Simulation summary

## Na2CuCl3 (space group I4/mmm)
DFT-HSE06 results
volume: 20.6 Å³/atom

## SnSi7C2Ge6 (space group R3m), +0.8% biaxial strain in the (0001) plane
DFT-PBEsol results
volume: 19.3 Å³/atom

## Cs3 Ga1 O6 Tl2 (space group C2/m, no. 12), ε_biax = +0.75% in the (010) plane
DFT-PBEsol results
volume: 16.9 Å³/atom

## Ti2Ta2Ru2Co3Ni3 (space group P1)
DFT-r2SCAN results
volume: 13.0 Å³/atom

## InAl3SbAs3 (space group P3m1), -2% biaxial strain in the (0001) plane
DFT-r2SCAN results
volume: 25.0 Å³/atom

## Bi2 Li2 Th1 (space group P3̄m1, no. 164)
DFT-r2SCAN results
volume: 28.7 Å³/atom

## O1 S2 Sn6 Te3 (space group C2/m, no. 12)
DFT-PBEsol results
volume: 25.4 Å³/atom

## Cd2 Pb3 S6 Sn1 (space group P3m1, no. 156)
DFT-PBEsol results
volume: 23.3 Å³/atom